oxidation of the Ge–Si bond in the SiGe cluster model Ge(OH)₃-SiH₃ by H₂O₂ in aqueous solution, stepwise oxidative pathway, 1 M etchant, 3 added explicit waters / ωB97M-V/C-PCM//B3LYP-D4 (remark: this method missed its lab check; in ωB97M-V/SMD it lies below a neighboring minimum, so is no barrier from that side) / ΔG(separated reactants → TS4) at 25 °C (H transfer with Si–O bond breaking) 7.3 kJ mol⁻¹
perovskite SrHfO₃ with 1 Hf replaced by Mg and 2 Sr by La in a supercell of 8 formula units, lowest-energy configuration found, zero stress, space group P1 / r²SCAN+rVV10 (remark: not checked against measurements) / average Sr–ligand bond length 2.670 Å / min. Sr bond length 2.470 Å / Sr effective coordination number 7.8 / maximum strontium offset with respect to its site in the ideal structure 0.28 Å / average La–ligand bond length 2.565 Å / min. La bond length 2.375 Å